Fe5Co2Pt (I-4m2, No. 119) was studied in DFT (PBEsol) (remark: doubtful: the cells may differ in a second way, such as a distortion that only some of them made, so their differences needn't come from the stated change), where its enthalpy of formation equals -0.01 eV/atom.
Within DFT-LDA, MgPb3Sn2S6 (P3m1) (remark: doubtful: it includes the strain energy of another functional's geometry) is found to have an enthalpy of formation of -0.70 eV/atom.